Crystal, Space group, System, Method, Remark, Result
Zr4S7Se, Cm, "two-dimensional structure, 2 layers", HSE06+D3, -, computed minimum direct band gap 1.755 eV
Sc2Rh4ZnSn, R-3m, "(10-10) surface plane, 3.8 Å film", r²SCAN, -, computed band gap 0.0 eV
columbite-type SnO2, -, "Au_Sn center, 12.5% Au", SCAN+rVV10, -, computed highest occupied to lowest unoccupied eigenvalue gap 0.605 eV
Y4PtZn2Al, R-3m, "(11-20) surface plane, 5.0 Å film", HSE, -, mean density of states in a window of roughly ±0.2 eV centred on EF 0.848 states/eV per atom
Pd13Te3, Fd-3m, "S_Te center (site 2 of 2), 1 in 6", PET-OMAD-S (machine-learned potential), -, substitution energy 0.6 eV
Sr4ZnIn3, P4/mmm, "(1 1 0) surface plane, 11.1 Å film", r²SCAN, -, mean nearest-neighbour distance 3.355 Å; vertical distance between the film's topmost and bottommost nuclei 8.972 Å; minimum distance between any two atoms 3.209 Å
Cu4Al3GaSe2Te6, P1, -, r²SCAN, doubtful: the gap is so narrow that the bands may be inverted, effective mass of electrons 0.13 m_e
Mg2Zn3S2Te3, R3m, -, SevenNet-l3i5 (machine-learned potential), -, elastic modulus C44 16.24 GPa; Poisson's ratio (Voigt–Reuss–Hill average) 0.328; longitudinal sound velocity vl (polycrystalline) 4.095 km s⁻¹; transverse elastic wave velocity in the polycrystal 2.073 km s⁻¹; Debye temperature from elastic constants 229.8 K
Ni3Ag3Sn2, R-3m, "(11-20) surface plane, 8.7 Å film", r²SCAN, -, work function φ 4.5 eV
AlB2-type ZrB2, -, "(10-11) surface plane, 12.9 Å film", optB88-vdW, -, computed band gap 0.0 eV
Ba2Sr3InGa5, P-6m2, "Zn_Ga center (3-fold site), 1 in 20", HSE, doubtful: it includes the strain energy of another functional's geometry, substitution energy 0.4 eV
La3In2Ga, P-3m1, "(10-10) surface plane, 4.7 Å film", HSE, -, computed band gap 0.0 eV